First-principles data

Within rev-vdW-DF2//r2SCAN+rVV10, the reaction H* + H* → H2(g) (recombinative desorption) at two neighbouring atoms of a step's edge (Si-H and Si-H) on H-covered Si(001)-2×1 with unrebonded SB steps (4.73 nm² cell) (remark: r2SCAN+rVV10 missed its lab check on barriers; a spin crossing wasn't calculated) is found to have an activation energy barrier (Ea) of 2.21 eV and a maximum uphill energy along the full pathway through desorption, from any state to any later one of 2.25 eV.
Within rev-vdW-DF2//r2SCAN+rVV10, the reaction O-H* + HfI4 → O-HfI3* + HI on Cu2O(100) model of the Cu native oxide, with 5.6 bridging OH sites per nm² (1.43 nm² periodic slab model) (remark: r2SCAN+rVV10 missed its lab check on barriers; includes a rearrangement of the surface) is found to have an energy barrier with respect to the adsorbed state of 1.06 eV.
Within rev-vdW-DF2//r2SCAN+rVV10, the reaction C5H5* + H* → CpH (ligand's removal by adsorbed hydrogen; following CpH → C5H5* + H*) on clean Mo(110) (1.12 nm² simulation cell) (remark: not checked against measurements) is found to have an activation energy barrier (Ea) of 0.94 eV, a reverse barrier from the adsorbed products of 0.18 eV and a maximum uphill energy along the full pathway through desorption, from any state to any later one of 3.22 eV.
Within ωB97M-V//r2SCAN+rVV10, the reaction O-H* + SiCl4 → O-SiCl3* + HCl (first ligand exchange) on hydroxylated m-HfO2(-111) with 2.3 terminal and 2.3 bridging OH groups per nm² (1.31 nm² simulation cell) (remark: r2SCAN+rVV10 missed its lab check on barriers; a higher saddle may lie on the way; no saddle was found) is found to have an activation energy relative to the initial point of the path of 1.48 eV.
The reaction AsH3(g) → AsH2* + H* (dissociative adsorption) at two bonded surface atoms (bare Ge and bare Ge) on otherwise hydrogen-terminated Si(110) surface (1.25 nm² simulation cell) was studied in HSE06-D3(BJ)//r2SCAN+rVV10 (remark: r2SCAN+rVV10 missed its lab check on barriers), where its activation energy with respect to the adsorbed reactant equals 0.70 eV, its transition-state energy relative to the separated reactants equals -0.15 eV and its reverse reaction barrier equals 1.88 eV.
Within HSE06-D3(BJ)//r2SCAN+rVV10, the reaction N-H* + Ru(EtCp)2 → N-Ru(EtCp)* + EtCpH (Ru(EtCp)2 = bis(ethylcyclopentadienyl)ruthenium) on amorphous Si2N2O functionalized with NH2 at 1.7/nm², OH at 3.4/nm² and NH at 3.4/nm² (1.18 nm² periodic slab model) (remark: r2SCAN+rVV10 missed its lab check on barriers; its edge-sharing tetrahedra may be unusually reactive; one patch of a glass that a learned potential made; the slab has a lower form) is found to have an energy barrier with respect to the adsorbed state of 2.45 eV and a transition-state energy relative to the separated reactants of 1.40 eV.
The reaction O-H* + HfCp2Cl2 → O-Hf(C5H5)2Cl* + HCl (HfCp2Cl2 = dichlorobis(cyclopentadienyl)hafnium) on methylated amorphous SiO2 (a model of SiOCH), with 2.8 Si-CH3 and 1.4 OH per nm² (1.45 nm² cell) was studied in ωB97M-V//r2SCAN+rVV10 (remark: r2SCAN+rVV10 missed its lab check on barriers; one patch of a glass that a learned potential made; the slab may have a lower form), where its energy barrier with respect to the adsorbed state equals 0.68 eV and its transition-state energy relative to the separated reactants equals -0.29 eV.
Within rev-vdW-DF2//r2SCAN+rVV10, the reaction Ru(EtCp)2 → C14H17Ru* + H* (by C-H scission, on the surface's metal atoms; Ru(EtCp)2 = bis(ethylcyclopentadienyl)ruthenium) at a full inhibitor layer of trimethoxy(propyl)silane (bound by Si(nPr)(OMe)3 → SiC5H13O2* + CH3O*; 1.7 per nm²) on pristine TiN(100) (1.78 nm² periodic slab model) (remark: not checked against measurements; from a constrained structure, not a true saddle; its electronic state is in doubt; other bonds change too) is found to have an energy barrier with respect to the adsorbed state of 2.34 eV.
Within r2SCAN on r2SCAN+rVV10 geometries, the reaction Si-O + NH3 → Si-NH2 + H-O of one molecule with one Si-O bond in organosilicate glass (SiCOH) with CH3/Si = 2/3 (Si27C18O45H54 model) (at the bond with the lowest-energy activated complex found) (remark: barely checked against measurements; the glass is a bond-switching model; probably about 0.2 eV too low, to judge by coupled cluster on molecules) is found to have a reaction barrier measured from the molecule's most stable state beside the bond of 1.34 eV.
Within HSE06-D3(BJ)//r2SCAN+rVV10, the reaction O-H* + HfCp2Cl2 → O-Hf(C5H5)Cl2* + CpH (HfCp2Cl2 = dichlorobis(cyclopentadienyl)hafnium) on amorphous Ta2O5 with 4.7 OH per nm² (1.27 nm² cell) (remark: r2SCAN+rVV10 missed its lab check on barriers; one patch of a glass that a learned potential made; the slab has a lower form) is found to have an energy barrier with respect to the adsorbed state of 1.22 eV and a transition-state energy relative to the separated reactants of -0.52 eV.
The reaction Sb (second layer) + Si (top layer) → Sb (top layer) + Si (second layer) (direct exchange between the top two layers; the two bonded atoms swap places directly, with no adatom or vacancy to help) on clean Si(001)-2×1, strained by +1.5% in its plane (2.44 nm² cell) was studied in rev-vdW-DF2//r2SCAN+rVV10 (remark: not checked against measurements; a bare dimer is flat rather than buckled in some state; its electronic state is in doubt; on this stretched face a flat dimer may be lower), where its activation energy barrier (Ea) equals 0.88 eV.
Within ωB97M-V//r2SCAN+rVV10, the reaction N-H* + Si(nPr)(OMe)3 → N-Si(nPr)(OMe)2* + MeOH (Si(nPr)(OMe)3 = trimethoxy(propyl)silane) on AlN(0001) with three NH2 and one NH3 per four surface Al atoms (1.00 nm² periodic slab model) (remark: r2SCAN+rVV10 missed its lab check on barriers; a higher saddle may lie on the way; the polar slab has an unscreened field) is found to have an energy barrier with respect to the adsorbed state of 1.73 eV and a transition-state energy relative to the separated reactants of 0.82 eV.
Within HSE06-D3(BJ)//r2SCAN+rVV10, the reaction C (second layer) + Si (top layer) → C (top layer) + Si (second layer) (direct exchange between the top two layers; the two bonded atoms swap places directly, with no adatom or vacancy to help) on Cl-covered Si(001)-2×1, strained by +1.5% in its plane (2.44 nm² cell) (remark: not checked against measurements) is found to have an activation energy barrier (Ea) of 2.84 eV and a reverse barrier relative to an intermediate state of 1.60 eV.
Within optB88-vdW//r2SCAN+rVV10, the reaction [C2F3O2]* + HfCp(NMe2)3 → NMe2* + [C2F3O2]Hf(C5H5)(NMe2)2* (HfCp(NMe2)3 = (cyclopentadienyl)tris(dimethylamido)hafnium) at a full inhibitor layer of CF3COOH (bound by CF3COOH → C2O2F3* + ½ H2; 6.1 per nm²) on clean Cu(111) (1.48 nm² periodic slab model) (remark: not checked against measurements; a surface atom is drawn up, over an unknown barrier; an unconfirmed saddle; its electronic state is in doubt; the adsorbed precursor is ionized, so this holds only at about one per cell) is found to have an energy barrier with respect to the adsorbed state of 1.92 eV.
Within rev-vdW-DF2 on r2SCAN+rVV10 geometries, the reaction B-C + NH3 → B-NH2 + H-C of one molecule with one B-C bond in amorphous SiBCN containing 8 atomic percent hydrogen (modeled as Si28B24N54C8H10) (for cleavage of one typical 1.62 Å bond between the attacked B center with 2 N and 1 C ligands and a leaving C shared by 3 B and 1 Si at 104, 113 and 133 degrees to that bond) (remark: barely checked against measurements; the glass is a bond-switching model; other bonds change too; this glass's gap and easiest reactions may be those of defects; probably about 0.2 eV too low, to judge by coupled cluster on molecules; includes the molecule's move from another atom, where it may react more easily) is found to have a reaction barrier measured from the molecule's most stable state beside the bond of 2.88 eV.
Within RPBE//r2SCAN+rVV10, the reaction Mg(C5H5)2(g) → MgC5H5* + C5H5* (dissociative adsorption; MgC5H5 goes to the N atom and C5H5 to the In atom) at two bonded surface atoms (bare In and bare N) on adsorbate-free InN(10-10) (1.61 nm² simulation cell) (remark: r2SCAN+rVV10 missed its lab check on barriers; a higher saddle may lie on the way; the saddle covers only a later part of the step; the saddle may be that of another motion) is found to have an activation energy from an intermediate of 0.50 eV, a transition-state energy relative to the separated reactants of -0.79 eV and a reverse barrier relative to an intermediate state of 0.09 eV.